Relaxed structures from a DFT study of an N dangling bond (backed by three Ga) near the interface of Al2SiO5 on GaN(0001)

They can include metastable forms and reference structures, such as a clean host or a free molecule. Learned potentials proposed many of the starting structures, and made any amorphous part.

A reaction's end (Al30Ga75H5N75O76Si15, charge +1), relaxed in r2SCAN:
276
Lattice="11.4785 0 0 -0.4415 11.47 0 0.5053 -0.5656 23.5528" pbc="T T T"
N 3.584 0.932 0.022
N 0.471 1.675 0.041
N 10.288 7.887 0.026
N 7.236 8.626 0.035
N 0.983 10.143 0.009
N 2.692 3.979 0.069
N 8.076 5.573 0.066
N 9.374 10.893 0.074
Ga 8.447 0.745 0.513
Ga 5.383 1.508 0.508
Ga 7.569 3.748 0.546
Ga 3.652 7.545 0.54
Ga 10.682 3.021 0.635
Ga 4.507 4.528 0.578
Ga 1.413 5.301 0.622
Ga 9.876 6.011 0.603
Ga 6.696 6.841 0.622
Ga 5.843 9.852 0.566
Ga 2.834 10.565 0.598
Ga 2.246 2.21 0.684
Ga 0.596 8.331 0.653
Ga 8.926 9.109 0.725
Ga -0.345 11.403 0.717
N 8.469 0.699 2.483
N 5.394 1.455 2.479
N 7.597 3.752 2.508
N 4.508 4.509 2.544
N 3.615 7.57 2.523
N 5.844 9.89 2.525
N 2.754 10.625 2.544
N 2.291 2.203 2.604
N 10.689 2.991 2.578
N 1.426 5.306 2.568
N 9.828 6.054 2.551
N 6.721 6.822 2.573
N 0.562 8.342 2.57
N 8.948 9.11 2.631
N -0.345 11.387 2.624
Ga 6.712 0.196 3.175
Ga 3.642 0.936 3.198
Ga 0.528 1.713 3.248
Ga 8.91 2.481 3.175
Ga 5.832 3.24 3.164
Ga 2.75 4.008 3.194
Ga 11.142 4.778 3.211
Ga 8.045 5.537 3.178
Ga 4.946 6.296 3.174
Ga 1.885 7.069 3.232
Ga 10.273 7.826 3.231
Ga 7.154 8.603 3.208
Ga 4.079 9.347 3.181
Ga 1.002 10.124 3.237
Ga 9.349 10.908 3.229
N 6.719 0.188 5.131
N 8.924 2.471 5.127
N 5.832 3.238 5.119
N 2.741 3.996 5.148
N 8.049 5.533 5.132
N 4.946 6.297 5.128
N 4.07 9.357 5.138
N 3.629 0.936 5.151
N 0.537 1.701 5.189
N 11.143 4.767 5.152
N 1.868 7.069 5.172
N 10.269 7.835 5.171
N 7.157 8.601 5.154
N 0.987 10.126 5.178
N 9.365 10.896 5.168
Ga 11.573 -0.084 5.832
Ga 8.482 0.697 5.794
Ga 5.39 1.462 5.779
Ga 2.31 2.216 5.812
Ga 10.686 2.984 5.787
Ga 7.597 3.744 5.765
Ga 4.509 4.516 5.772
Ga 1.431 5.278 5.796
Ga 9.817 6.043 5.778
Ga 6.708 6.806 5.769
Ga 3.643 7.573 5.798
Ga 0.556 8.347 5.83
Ga 8.925 9.105 5.798
Ga 5.828 9.872 5.792
Ga 2.755 10.624 5.822
N 8.495 0.69 7.742
N 5.379 1.465 7.725
N 10.695 2.98 7.736
N 7.598 3.736 7.717
N 4.5 4.514 7.723
N 1.434 5.278 7.742
N 9.829 6.042 7.718
N 6.702 6.8 7.717
N 3.642 7.566 7.742
N 8.929 9.095 7.749
N 5.823 9.87 7.743
N 11.565 -0.094 7.794
N 2.303 2.206 7.779
N 0.567 8.359 7.78
N 2.746 10.617 7.783
Ga 6.714 0.199 8.344
Ga 8.05 5.537 8.31
Ga 3.638 0.923 8.412
Ga 0.521 1.699 8.395
Ga 8.933 2.477 8.373
Ga 5.819 3.251 8.362
Ga 2.75 4.007 8.394
Ga 11.15 4.763 8.36
Ga 4.942 6.283 8.402
Ga 1.888 7.06 8.396
Ga 10.273 7.825 8.368
Ga 7.152 8.582 8.364
Ga 4.067 9.329 8.431
Ga 9.347 10.868 8.426
Ga 0.988 10.139 8.474
N 8.071 5.547 10.237
N 6.709 0.225 10.268
N 8.945 2.49 10.333
N 5.81 3.264 10.31
N 11.164 4.754 10.311
N 1.895 7.054 10.331
N 10.307 7.811 10.307
N 7.141 8.567 10.304
N 3.635 0.911 10.383
N 0.5 1.69 10.359
N 2.737 4.003 10.365
N 4.934 6.258 10.361
N 4.065 9.298 10.386
N 9.306 10.853 10.407
N 0.976 10.168 10.489
Ga 5.4 1.464 10.936
Ga 2.285 2.202 10.888
Ga 7.594 3.793 10.851
Ga 9.827 6.038 10.859
Ga 6.713 6.776 10.891
Ga 5.842 9.882 10.897
Ga 11.484 -0.067 11.047
Ga 8.437 0.713 10.958
Ga 10.695 3.004 10.975
Ga 4.497 4.506 11.048
Ga 1.43 5.299 10.961
Ga 0.581 8.322 10.953
Ga 8.907 9.014 11.009
Ga 3.639 7.521 11.121
Ga 2.81 10.59 11.121
H 9.012 8.638 12.488
O 5.975 10.344 12.611
O 7.565 3.823 12.702
O 9.786 5.668 12.708
O 6.828 6.394 12.677
O 8.345 1.078 12.83
O 5.448 1.807 12.8
O 2.233 2.074 12.753
O 0.976 8.2 12.769
O 11.089 0.361 12.907
O 11.099 3.15 12.885
O 4.152 4.155 12.921
O 1.178 5.457 12.867
O 3.573 7.068 12.902
O 3.256 10.431 12.902
Al 7.107 2.252 13.405
Al 0.61 1.771 13.513
Al 11.135 4.824 13.488
Al 8.182 5.417 13.507
Al 3.862 2.229 13.604
Al 2.151 6.655 13.793
Al 9.502 0.173 13.877
O 8.127 10.088 14.004
Si 6.438 10.074 14.092
Si 0.546 8.818 14.199
Al 6.339 7.034 14.278
Si 2.854 10.793 14.402
Si 4.271 4.758 14.452
O 10.485 8.874 14.48
O 1.317 10.2 14.522
O 8.118 7.016 14.618
O 5.94 8.643 14.629
O 3.46 0.893 14.672
Al 8.82 8.619 14.825
O 8.749 4.457 14.881
O 5.551 5.593 14.859
O 7.117 2.386 15.079
O 4.09 3.242 15.14
O 2.939 5.5 15.113
O 1.146 7.526 15.091
O 6.463 -0.286 15.158
O 0.781 1.731 15.19
O 11.189 5.224 15.275
O 9.734 0.739 15.461
O 3.539 10.271 15.868
Si 9.754 4.734 16.035
Al 0.092 6.725 16.423
O 8.615 9.205 16.406
Al 5.608 -0.391 16.648
Al 1.066 0.86 16.585
Si 6.683 2.431 16.572
Al 3.661 2.378 16.736
O 5.32 1.508 16.851
O 10.096 3.351 16.881
Al 9.496 1.376 16.992
O 1.737 3.509 17
Al 2.758 5.024 16.965
O 9.687 6.088 16.967
O 0.695 10.622 16.977
O 6.613 3.883 17.222
O 2.694 0.978 17.308
O 1.451 6.173 17.441
O 11.136 8.126 17.39
Al 2.654 10.644 17.416
O 7.787 1.601 17.525
O 4.003 3.878 17.74
O 3.88 6.617 17.725
O 6.696 6.792 17.729
O 6.526 10.123 17.746
Al 11.695 3.248 17.752
Si 8.136 9.686 17.811
O 11.309 1.384 17.92
Si 0.37 9.388 17.962
O 9.385 -0.31 18.215
Al 8.417 6.731 18.216
O 1.996 9.049 18.207
O 4.206 10.803 18.231
Si 5.317 6.907 18.535
Al 2.399 7.31 18.468
Al 5.558 4.081 18.587
O 8.44 8.443 18.819
Al 10.74 0.127 19.248
O 11.296 4.107 19.212
Al 5.457 10.079 19.221
O 8.803 5.321 19.29
O 4.973 8.313 19.305
O 11.166 10.051 19.29
Al 7.524 1.722 19.37
O 9.142 2.542 19.473
O 6.195 2.817 19.639
O 5.393 5.582 19.554
Si 9.725 4.094 19.687
O 7.084 0.07 19.93
O 2.031 7.007 20.094
H 11.306 9.22 20.451
O 10.679 0.878 20.895
O 5.359 10.045 21.092
O 1.726 -0.356 21.246
O 9.369 7.394 21.245
O 7.637 1.921 21.349
O 1.407 2.583 21.281
O 10.083 3.808 21.312
O 2.309 4.747 21.285
O 6.365 7.503 21.337
O 0.171 8.743 21.337
O 2.946 9.064 21.334
O 8.05 9.905 21.34
O 4.599 2.625 21.406
O 11.66 6.023 21.41
Al 9.412 2.129 21.531
Si 6.234 2.927 21.512
Al 0.435 4.243 21.529
O 6.724 4.463 21.495
Al 5.703 5.867 21.497
Si 2.479 6.359 21.495
O 4.084 6.685 21.474
Al 4.645 8.442 21.504
Si 6.755 10.848 21.479
Al 0.822 1.017 21.748
Al 7.909 8.191 21.697
Al 3.039 3.222 21.778
Si 1.592 9.66 21.834
Si 10.814 7.287 21.85
H 4.063 0.381 22.554
H 8.534 5.001 22.599
H 9.853 10.269 22.608
N 7.173 -0.328 23.26
N 2.317 6.536 23.339
N 9.463 1.94 23.424
N 6.309 2.7 23.413
N 11.693 4.188 23.486
N 5.479 5.724 23.511
N 4.629 8.744 23.477

A reaction's end (Al30Ga75H5N75O76Si15, charge +1), relaxed in HSE06:
276
Lattice="11.4785 0 0 -0.4415 11.47 0 0.5053 -0.5656 23.5528" pbc="T T T"
N 3.583 0.932 0.03
N 0.471 1.673 0.047
N 10.288 7.887 0.037
N 7.235 8.62 0.049
N 0.981 10.142 0.018
N 2.692 3.977 0.081
N 8.075 5.569 0.075
N 9.372 10.89 0.081
Ga 8.447 0.744 0.513
Ga 5.382 1.506 0.509
Ga 7.569 3.744 0.547
Ga 3.65 7.544 0.541
Ga 10.681 3.019 0.637
Ga 4.507 4.524 0.582
Ga 1.416 5.302 0.627
Ga 9.873 6.011 0.612
Ga 6.693 6.835 0.631
Ga 5.843 9.85 0.57
Ga 2.833 10.566 0.605
Ga 2.245 2.207 0.691
Ga 0.597 8.33 0.659
Ga 8.925 9.108 0.732
Ga -0.348 11.402 0.721
N 8.468 0.698 2.484
N 5.394 1.453 2.481
N 7.598 3.749 2.51
N 4.509 4.507 2.547
N 3.616 7.569 2.526
N 5.844 9.889 2.527
N 2.754 10.624 2.549
N 2.291 2.201 2.609
N 10.689 2.99 2.579
N 1.426 5.306 2.571
N 9.827 6.054 2.558
N 6.721 6.82 2.579
N 0.562 8.341 2.575
N 8.947 9.109 2.636
N -0.346 11.386 2.627
Ga 6.712 0.195 3.176
Ga 3.642 0.935 3.2
Ga 0.527 1.713 3.249
Ga 8.91 2.479 3.175
Ga 5.833 3.238 3.165
Ga 2.75 4.007 3.195
Ga 11.143 4.776 3.211
Ga 8.044 5.534 3.18
Ga 4.945 6.294 3.175
Ga 1.886 7.068 3.233
Ga 10.273 7.825 3.235
Ga 7.153 8.601 3.21
Ga 4.08 9.346 3.182
Ga 1.002 10.124 3.239
Ga 9.349 10.908 3.23
N 6.72 0.187 5.131
N 8.925 2.47 5.126
N 5.834 3.236 5.119
N 2.743 3.995 5.148
N 8.049 5.531 5.133
N 4.946 6.296 5.128
N 4.071 9.356 5.139
N 3.631 0.935 5.152
N 0.538 1.701 5.189
N 11.144 4.766 5.152
N 1.869 7.069 5.172
N 10.27 7.835 5.173
N 7.157 8.6 5.155
N 0.988 10.126 5.178
N 9.365 10.896 5.168
Ga 11.574 -0.084 5.829
Ga 8.482 0.696 5.793
Ga 5.392 1.461 5.778
Ga 2.311 2.215 5.809
Ga 10.687 2.984 5.785
Ga 7.598 3.743 5.764
Ga 4.51 4.515 5.771
Ga 1.432 5.277 5.793
Ga 9.818 6.042 5.775
Ga 6.709 6.804 5.767
Ga 3.644 7.573 5.797
Ga 0.557 8.347 5.827
Ga 8.925 9.104 5.796
Ga 5.829 9.871 5.791
Ga 2.756 10.624 5.82
N 8.496 0.69 7.74
N 5.382 1.464 7.723
N 10.697 2.98 7.732
N 7.6 3.735 7.715
N 4.502 4.513 7.721
N 1.436 5.277 7.738
N 9.831 6.041 7.715
N 6.704 6.799 7.715
N 3.644 7.566 7.74
N 8.93 9.095 7.746
N 5.824 9.87 7.742
N 11.567 -0.093 7.79
N 2.306 2.206 7.775
N 0.568 8.36 7.776
N 2.748 10.617 7.781
Ga 6.715 0.198 8.342
Ga 8.051 5.535 8.304
Ga 3.641 0.924 8.407
Ga 0.524 1.7 8.389
Ga 8.936 2.477 8.369
Ga 5.822 3.25 8.359
Ga 2.752 4.006 8.389
Ga 11.152 4.762 8.353
Ga 4.944 6.282 8.397
Ga 1.889 7.06 8.388
Ga 10.275 7.825 8.361
Ga 7.153 8.581 8.358
Ga 4.068 9.33 8.428
Ga 9.349 10.87 8.419
Ga 0.99 10.139 8.468
N 8.074 5.545 10.23
N 6.711 0.225 10.266
N 8.95 2.491 10.329
N 5.814 3.264 10.307
N 11.167 4.754 10.303
N 1.895 7.053 10.321
N 10.31 7.81 10.299
N 7.141 8.566 10.298
N 3.64 0.914 10.377
N 0.505 1.692 10.352
N 2.739 4.003 10.358
N 4.938 6.256 10.355
N 4.066 9.298 10.383
N 9.309 10.856 10.398
N 0.978 10.171 10.479
Ga 7.598 3.792 10.849
Ga 9.831 6.036 10.848
Ga 5.405 1.466 10.932
Ga 2.289 2.202 10.883
Ga 6.718 6.773 10.883
Ga 0.584 8.324 10.943
Ga 5.844 9.882 10.893
Ga 11.486 -0.064 11.037
Ga 8.441 0.715 10.95
Ga 10.702 3.004 10.968
Ga 4.498 4.504 11.039
Ga 1.43 5.299 10.952
Ga 8.91 9.015 10.992
Ga 3.638 7.517 11.109
Ga 2.811 10.593 11.111
H 9.02 8.641 12.477
O 5.978 10.334 12.61
O 2.24 2.07 12.748
O 7.574 3.819 12.699
O 9.793 5.66 12.694
O 6.845 6.391 12.668
O 8.346 1.078 12.821
O 5.456 1.813 12.797
O 0.98 8.209 12.756
O 11.091 0.369 12.894
O 11.112 3.152 12.877
O 4.153 4.152 12.914
O 1.176 5.458 12.855
O 3.566 7.06 12.887
O 3.248 10.468 12.896
Al 7.115 2.253 13.408
Al 0.616 1.77 13.508
Al 11.137 4.824 13.481
Al 8.196 5.415 13.498
Al 3.868 2.23 13.595
Al 2.154 6.643 13.782
Al 9.507 0.179 13.867
O 8.14 10.089 13.987
Si 6.455 10.067 14.084
Si 0.557 8.812 14.19
Al 6.359 7.03 14.266
Si 4.279 4.758 14.441
Si 2.857 10.804 14.401
O 10.498 8.868 14.468
O 1.334 10.185 14.529
O 8.133 7.016 14.604
O 5.963 8.636 14.616
O 3.465 0.904 14.68
O 5.555 5.598 14.837
Al 8.832 8.62 14.81
O 8.767 4.465 14.874
O 7.139 2.381 15.084
O 4.112 3.241 15.129
O 2.945 5.487 15.104
O 1.154 7.515 15.071
O 6.484 -0.304 15.159
O 0.786 1.709 15.181
O 11.195 5.23 15.267
O 9.73 0.746 15.448
O 3.555 10.282 15.858
Si 9.769 4.741 16.029
Al 0.109 6.729 16.413
O 8.613 9.207 16.387
Al 1.103 0.889 16.597
Si 6.71 2.422 16.578
Al 5.187 11.062 16.644
Al 3.716 2.355 16.711
O 5.356 1.49 16.846
O 10.098 3.359 16.879
Al 9.511 1.356 16.987
O 1.712 3.51 16.995
Al 2.749 4.998 16.953
O 9.703 6.09 16.965
O 0.739 10.646 16.992
O 6.608 3.867 17.23
O 2.731 0.991 17.311
O 1.465 6.174 17.43
O 11.166 8.145 17.36
Al 2.673 10.648 17.407
O 7.814 1.607 17.54
O 4 3.856 17.724
O 3.893 6.606 17.73
Al 11.682 3.254 17.754
O 6.707 6.774 17.753
Si 8.154 9.677 17.799
O 6.546 10.117 17.755
O 11.313 1.386 17.915
Si 0.4 9.395 17.953
O 9.407 -0.32 18.203
Al 8.43 6.722 18.216
O 2.018 9.043 18.195
O 4.228 10.788 18.22
Si 5.323 6.891 18.545
Al 2.414 7.301 18.463
Al 5.547 4.066 18.589
O 8.467 8.434 18.797
Al 10.756 0.119 19.242
O 11.298 4.103 19.217
Al 5.47 10.063 19.219
O 8.823 5.322 19.293
O 4.986 8.302 19.307
O 11.19 10.05 19.28
Al 7.528 1.724 19.387
O 9.144 2.548 19.501
O 6.191 2.81 19.648
O 5.384 5.566 19.559
Si 9.735 4.096 19.697
O 7.098 0.067 19.945
O 2.041 7.001 20.089
H 11.319 9.203 20.464
O 10.689 0.877 20.886
O 5.361 10.036 21.087
O 1.727 -0.358 21.263
O 1.411 2.586 21.299
O 10.095 3.815 21.32
O 2.306 4.747 21.301
O 9.373 7.391 21.263
O 0.173 8.742 21.345
O 2.942 9.056 21.349
O 7.635 1.928 21.356
O 4.598 2.638 21.416
O 11.683 6.034 21.429
O 6.361 7.494 21.352
O 8.043 9.885 21.352
Al 9.415 2.134 21.523
Si 6.233 2.929 21.518
O 6.718 4.464 21.504
Al 5.694 5.862 21.509
Si 2.469 6.362 21.5
O 4.078 6.683 21.484
Al 4.644 8.437 21.514
Si 6.755 10.834 21.483
Al 0.441 4.246 21.553
Al 7.906 8.177 21.717
Al 0.823 1.018 21.753
Al 3.04 3.226 21.792
Si 1.593 9.66 21.846
Si 10.818 7.287 21.864
H 4.059 0.382 22.565
H 8.531 4.999 22.61
H 9.849 10.264 22.617
N 7.173 -0.332 23.261
N 2.317 6.537 23.346
N 9.463 1.938 23.421
N 6.31 2.697 23.419
N 11.692 4.19 23.5
N 5.477 5.722 23.521
N 4.628 8.745 23.485

A reaction's end (Al30Ga75H5N75O76Si15, charge +1), relaxed in HSE06:
276
Lattice="11.4785 0 0 -0.4415 11.47 0 0.5053 -0.5656 23.5528" pbc="T T T"
N 3.582 0.931 0.031
N 0.47 1.672 0.047
N 10.288 7.886 0.037
N 7.234 8.619 0.05
N 0.981 10.141 0.019
N 2.692 3.977 0.081
N 8.075 5.569 0.076
N 9.371 10.889 0.08
Ga 8.447 0.743 0.513
Ga 5.382 1.505 0.51
Ga 7.569 3.743 0.548
Ga 3.65 7.543 0.542
Ga 10.681 3.018 0.637
Ga 4.507 4.523 0.583
Ga 1.416 5.302 0.628
Ga 9.873 6.01 0.613
Ga 6.693 6.834 0.631
Ga 5.843 9.849 0.57
Ga 2.833 10.565 0.605
Ga 2.244 2.207 0.691
Ga 0.597 8.329 0.66
Ga 8.925 9.107 0.733
Ga -0.348 11.402 0.722
N 8.468 0.697 2.485
N 5.394 1.452 2.481
N 7.598 3.748 2.51
N 4.509 4.506 2.548
N 3.615 7.568 2.526
N 5.844 9.889 2.528
N 2.754 10.623 2.549
N 2.29 2.201 2.609
N 10.689 2.989 2.58
N 1.426 5.305 2.572
N 9.827 6.053 2.558
N 6.721 6.819 2.58
N 0.562 8.341 2.576
N 8.947 9.108 2.637
N -0.346 11.386 2.627
Ga 6.712 0.195 3.177
Ga 3.642 0.934 3.2
Ga 0.527 1.712 3.25
Ga 8.91 2.478 3.176
Ga 5.833 3.237 3.165
Ga 2.75 4.006 3.196
Ga 11.143 4.775 3.212
Ga 8.044 5.533 3.181
Ga 4.945 6.293 3.176
Ga 1.886 7.067 3.234
Ga 10.273 7.825 3.235
Ga 7.153 8.6 3.211
Ga 4.079 9.345 3.183
Ga 1.002 10.123 3.24
Ga 9.348 10.907 3.231
N 6.719 0.186 5.132
N 8.925 2.469 5.127
N 5.833 3.235 5.119
N 2.743 3.994 5.149
N 8.049 5.53 5.134
N 4.946 6.295 5.129
N 4.071 9.355 5.139
N 3.631 0.935 5.152
N 0.538 1.7 5.189
N 11.144 4.765 5.152
N 1.869 7.068 5.173
N 10.27 7.834 5.173
N 7.157 8.599 5.156
N 0.988 10.125 5.179
N 9.365 10.896 5.169
Ga 11.574 -0.085 5.83
Ga 8.482 0.696 5.794
Ga 5.392 1.46 5.779
Ga 2.311 2.214 5.809
Ga 10.687 2.983 5.785
Ga 7.598 3.742 5.764
Ga 4.51 4.514 5.771
Ga 1.432 5.276 5.793
Ga 9.818 6.041 5.776
Ga 6.709 6.804 5.767
Ga 3.644 7.572 5.798
Ga 0.557 8.346 5.828
Ga 8.925 9.104 5.796
Ga 5.829 9.871 5.791
Ga 2.756 10.623 5.82
N 8.496 0.689 7.74
N 5.382 1.463 7.723
N 10.697 2.979 7.732
N 7.6 3.735 7.715
N 4.502 4.513 7.721
N 1.436 5.277 7.738
N 9.831 6.04 7.715
N 6.704 6.798 7.715
N 3.644 7.565 7.74
N 8.93 9.095 7.746
N 5.824 9.87 7.742
N 11.567 -0.094 7.79
N 2.306 2.205 7.775
N 0.568 8.359 7.776
N 2.748 10.617 7.781
Ga 6.715 0.197 8.342
Ga 8.051 5.534 8.305
Ga 3.641 0.923 8.407
Ga 0.524 1.699 8.389
Ga 8.936 2.476 8.369
Ga 5.822 3.249 8.359
Ga 2.752 4.005 8.389
Ga 11.152 4.761 8.353
Ga 4.944 6.282 8.397
Ga 1.889 7.059 8.388
Ga 10.275 7.824 8.362
Ga 7.153 8.58 8.358
Ga 4.068 9.329 8.428
Ga 9.349 10.869 8.419
Ga 0.99 10.139 8.468
N 8.074 5.543 10.23
N 6.711 0.224 10.266
N 8.95 2.49 10.329
N 5.814 3.264 10.307
N 11.167 4.753 10.303
N 1.895 7.053 10.321
N 10.31 7.809 10.299
N 7.141 8.565 10.298
N 3.64 0.914 10.377
N 0.505 1.691 10.352
N 2.739 4.002 10.358
N 4.938 6.255 10.355
N 4.066 9.297 10.383
N 9.309 10.855 10.398
N 0.978 10.17 10.479
Ga 7.599 3.791 10.85
Ga 9.83 6.036 10.848
Ga 5.405 1.465 10.932
Ga 2.289 2.201 10.883
Ga 6.719 6.772 10.883
Ga 0.584 8.323 10.943
Ga 5.844 9.881 10.893
Ga 11.486 -0.065 11.037
Ga 8.441 0.714 10.95
Ga 10.702 3.004 10.968
Ga 4.498 4.503 11.038
Ga 1.43 5.298 10.951
Ga 8.91 9.014 10.992
Ga 3.638 7.516 11.109
Ga 2.811 10.592 11.111
H 9.019 8.64 12.477
O 5.978 10.331 12.61
O 2.24 2.069 12.748
O 7.574 3.818 12.7
O 9.793 5.658 12.693
O 6.847 6.391 12.668
O 8.346 1.077 12.822
O 5.457 1.812 12.797
O 0.98 8.209 12.755
O 11.091 0.368 12.895
O 11.113 3.151 12.876
O 4.154 4.152 12.914
O 1.176 5.458 12.855
O 3.566 7.059 12.887
O 3.248 10.468 12.896
Al 7.115 2.252 13.408
Al 0.617 1.769 13.508
Al 11.138 4.823 13.48
Al 8.196 5.414 13.498
Al 3.868 2.229 13.595
Al 2.155 6.641 13.782
Al 9.507 0.179 13.867
O 8.141 10.088 13.988
Si 6.456 10.066 14.084
Si 0.557 8.811 14.19
Al 6.36 7.028 14.266
Si 4.28 4.756 14.44
Si 2.858 10.804 14.401
O 10.499 8.866 14.47
O 1.334 10.184 14.53
O 8.134 7.014 14.604
O 5.965 8.634 14.618
O 3.465 0.903 14.681
O 5.556 5.596 14.837
Al 8.833 8.618 14.811
O 8.767 4.463 14.875
O 7.14 2.38 15.085
O 4.113 3.24 15.128
O 2.946 5.485 15.104
O 1.155 7.514 15.07
O 6.485 -0.305 15.159
O 0.787 1.708 15.181
O 11.196 5.229 15.266
O 9.731 0.744 15.449
O 3.556 10.281 15.858
Si 9.769 4.739 16.029
Al 0.109 6.728 16.413
O 8.613 9.205 16.388
Al 1.104 0.888 16.596
Si 6.711 2.42 16.578
Al 5.188 11.06 16.644
Al 3.717 2.353 16.71
O 5.356 1.488 16.846
O 10.099 3.358 16.878
Al 9.512 1.356 16.987
O 1.712 3.508 16.996
Al 2.75 4.997 16.953
O 9.704 6.088 16.965
O 0.74 10.645 16.993
O 6.608 3.865 17.231
O 2.731 0.989 17.31
O 1.466 6.173 17.43
O 11.167 8.144 17.361
Al 2.674 10.647 17.407
O 7.815 1.606 17.541
O 4 3.854 17.723
O 3.893 6.604 17.73
Al 11.683 3.252 17.754
O 6.707 6.772 17.752
Si 8.154 9.675 17.8
O 6.547 10.116 17.756
O 11.313 1.384 17.915
Si 0.402 9.394 17.954
O 9.408 -0.323 18.204
Al 8.43 6.72 18.215
O 2.02 9.041 18.195
O 4.229 10.786 18.22
Si 5.323 6.889 18.545
Al 2.415 7.3 18.463
Al 5.547 4.065 18.589
O 8.468 8.431 18.798
Al 10.757 0.118 19.242
O 11.299 4.102 19.217
Al 5.47 10.061 19.22
O 8.823 5.321 19.293
O 4.986 8.3 19.307
O 11.194 10.049 19.281
Al 7.528 1.723 19.388
O 9.144 2.547 19.501
O 6.191 2.809 19.648
O 5.384 5.565 19.56
Si 9.736 4.095 19.697
O 7.097 0.066 19.947
O 2.041 6.999 20.088
H 11.321 9.203 20.463
O 10.69 0.876 20.887
O 5.361 10.035 21.087
O 1.729 -0.358 21.264
O 1.411 2.585 21.3
O 10.096 3.814 21.321
O 2.306 4.746 21.302
O 9.373 7.389 21.265
O 0.174 8.741 21.344
O 7.636 1.928 21.357
O 4.598 2.637 21.416
O 11.684 6.034 21.43
O 6.361 7.492 21.353
O 2.942 9.054 21.351
O 8.042 9.884 21.352
Al 9.415 2.133 21.524
Si 6.233 2.928 21.519
O 6.718 4.463 21.505
Al 5.693 5.861 21.509
Si 2.468 6.361 21.5
O 4.078 6.682 21.484
Al 4.644 8.435 21.515
Si 6.754 10.832 21.483
Al 0.441 4.245 21.554
Al 7.905 8.175 21.718
Al 0.823 1.017 21.754
Al 3.04 3.225 21.793
Si 1.593 9.659 21.847
Si 10.818 7.287 21.865
H 4.059 0.381 22.565
H 8.531 4.998 22.611
H 9.846 10.263 22.617
N 7.172 -0.333 23.261
N 2.317 6.537 23.347
N 9.463 1.937 23.422
N 6.31 2.696 23.419
N 11.692 4.19 23.501
N 5.477 5.721 23.522
N 4.628 8.745 23.486
